First-principles data

Task: estimate the r²SCAN with HSE06 band edges result for B on O's site in HfZrO4 (Cmmm) (on the 4j site with 2 Hf + 1 Zr neighbours at a mean 2.10 Å).
Answer: ZPL for capture of a valence-band hole (initial charge state +3) 2.96 eV, Franck-Condon shift d_FC for capture of a hole by a center of charge +3 1.50 eV, ⟨ħω⟩ (h⁺ capture, initial q = +3) 74 meV, S (Huang–Rhys, lower bound) for h⁺ capture at q = +3 20.1, classical barrier for nonradiative hole capture in charge state +3 0.36 eV and photoluminescence linewidth at 300 K for recombination of a valence-band hole with the defect in charge state +3 0.83 eV

Task: estimate the DD-RSH-CAM result for F on O's site in rutile TiO2 (P42/mnm) (remark: this method missed its lab check on levels).
Answer: ZPL for capture of a valence-band hole (initial charge state 0) 3.44 eV, Franck-Condon shift d_FC for capture of a hole by a center of charge 0 1.18 eV, ⟨ħω⟩ (h⁺ capture, initial q = 0) 83 meV, S (Huang–Rhys, lower bound) for h⁺ capture at q = 0 14.3, classical barrier for nonradiative hole capture in charge state 0 1.07 eV and peak photon energy emitted if hole capture by the 0 charge state is radiative 2.25 eV

Q: What does HSE06 give for As at an interstitial site (As(i)) in hexagonal BN (remark: a lower state may be missing; this method missed its lab check on levels)?
A: The ZPL for capture of a valence-band hole (initial charge state -1) is 3.19 eV, the Franck-Condon shift d_FC for capture of a hole by a center of charge -1 is 0.71 eV, the ⟨ħω⟩ (h⁺ capture, initial q = -1) is 99 meV, the S (Huang–Rhys, lower bound) for h⁺ capture at q = -1 is 7.2, the classical barrier for nonradiative hole capture in charge state -1 is 2.15 eV and the peak photon energy emitted if hole capture by the -1 charge state is radiative is 2.47 eV.

Q: What does r²SCAN with HSE06 band edges + a polaron self-interaction correction give for a vanadium-on-Si substitution in 3C-SiC (remark: this method missed its lab check on levels)?
A: The ZPL for capture of a valence-band hole (initial charge state 0) is 1.40 eV, the Franck-Condon shift d_FC for capture of a hole by a center of charge 0 is 0.27 eV, the ⟨ħω⟩ (h⁺ capture, initial q = 0) is 90 meV, the S (Huang–Rhys, lower bound) for h⁺ capture at q = 0 is 3.0, the classical barrier for nonradiative hole capture in charge state 0 is 1.19 eV and the photoluminescence linewidth at 300 K for recombination of a valence-band hole with the defect in charge state 0 is 0.38 eV.

Task: estimate the r²SCAN with HSE06 band edges result for Fe on C's site in C (Fd-3m) (remark: this method missed its lab check on levels).
Answer: ZPL for capture of a valence-band hole (initial charge state -1) 4.20 eV, Franck-Condon shift d_FC for capture of a hole by a center of charge -1 0.25 eV, ⟨ħω⟩ (h⁺ capture, initial q = -1) 88 meV, S (Huang–Rhys, lower bound) for h⁺ capture at q = -1 2.9, classical barrier for nonradiative hole capture in charge state -1 15.47 eV and photoluminescence linewidth at 300 K for recombination of a valence-band hole with the defect in charge state -1 0.36 eV

Task: estimate the r²SCAN with HSE06 band edges result for As at an interstitial site (As(i)) in m-HfO2 (remark: a lower state may be missing).
Answer: ZPL for capture of a valence-band hole (initial charge state -3) 4.00 eV, Franck-Condon shift d_FC for capture of a hole by a center of charge -3 1.02 eV, ⟨ħω⟩ (h⁺ capture, initial q = -3) 49 meV, S (Huang–Rhys, lower bound) for h⁺ capture at q = -3 20.7, classical barrier for nonradiative hole capture in charge state -3 2.18 eV and photoluminescence linewidth at 300 K for recombination of a valence-band hole with the defect in charge state -3 0.61 eV

Q: What does r²SCAN with HSE06 band edges give for a N-on-O substitution (N(O)) in rutile SnO2 (remark: this method missed its lab check on levels)?
A: The ZPL for capture of a valence-band hole (initial charge state -1) is 2.59 eV, the Franck-Condon shift d_FC for capture of a hole by a center of charge -1 is 0.89 eV, the ⟨ħω⟩ (h⁺ capture, initial q = -1) is 54 meV, the S (Huang–Rhys, lower bound) for h⁺ capture at q = -1 is 16.6, the classical barrier for nonradiative hole capture in charge state -1 is 0.81 eV and the photoluminescence linewidth at 300 K for recombination of a valence-band hole with the defect in charge state -1 is 0.58 eV.

Task: estimate the HSE06 result for a C-on-S substitution (C(S)) in cubic CdS (#216).
Answer: ZPL for capture of a valence-band hole (initial charge state -1) 1.18 eV, Franck-Condon shift d_FC for capture of a hole by a center of charge -1 0.47 eV, ⟨ħω⟩ (h⁺ capture, initial q = -1) 23 meV, S (Huang–Rhys, lower bound) for h⁺ capture at q = -1 20.2, classical barrier for nonradiative hole capture in charge state -1 0.27 eV and peak photon energy emitted if hole capture by the -1 charge state is radiative 0.71 eV

Q: What does DD-RSH-CAM give for N on O's site in rutile GeO2 (P42/mnm) (remark: this method missed its lab check on levels)?
A: The ZPL for capture of a valence-band hole (initial charge state -1) is 3.41 eV, the Franck-Condon shift d_FC for capture of a hole by a center of charge -1 is 1.26 eV, the ⟨ħω⟩ (h⁺ capture, initial q = -1) is 71 meV, the S (Huang–Rhys, lower bound) for h⁺ capture at q = -1 is 17.7, the classical barrier for nonradiative hole capture in charge state -1 is 0.91 eV and the peak photon energy emitted if hole capture by the -1 charge state is radiative is 2.14 eV.

Q: What does HSE06 give for an As-on-Se substitution (As(Se)) in hexagonal CdSe (remark: not checked against measurements)?
A: The zero-phonon line energy E_ZPL for capture of an electron by the defect with charge 0 is 0.98 eV.

Q: What does r²SCAN with HSE06 band edges give for a H-on-N substitution (H(N)) in β-Si3N4 (on the 2c site with 3 Si neighbours at a mean 1.73 Å)?
A: The zero-phonon line energy E_ZPL for capture of an electron by the defect with charge +2 is 3.51 eV, the lattice relaxation energy for electron capture by the +2 charge state is 1.15 eV, the average phonon energy ⟨ħω⟩ for electron trapping at a defect of charge +2 is 72 meV, the lower bound to the Huang-Rhys S factor for electron capture at a centre in charge state +2 is 16.0, the classical barrier height E_b for radiationless electron capture at defect charge +2 is 1.21 eV and the emission FWHM at 300 K for electron capture in charge state +2 is 0.72 eV.

Q: What does HSE06 give for a Gd-on-Al substitution (Gd(Al)) in AlN?
A: The zero-phonon line energy E_ZPL for capture of an electron by the defect with charge +1 is 5.36 eV, the lattice relaxation energy for electron capture by the +1 charge state is 0.77 eV, the average phonon energy ⟨ħω⟩ for electron trapping at a defect of charge +1 is 71 meV, the lower bound to the Huang-Rhys S factor for electron capture at a centre in charge state +1 is 10.9, the classical barrier height E_b for radiationless electron capture at defect charge +1 is 6.82 eV and the emission peak energy for radiative electron capture in charge state +1 is 4.59 eV.